At the r2SCAN level, tetragonal Ta5W3 in P4/mmm shows a mean atomic volume of 17.1 Å³/atom. According to r2SCAN+rVV10, cubic Na3Os4O12 in Im-3 has a formation enthalpy of -1.37 eV atom⁻¹.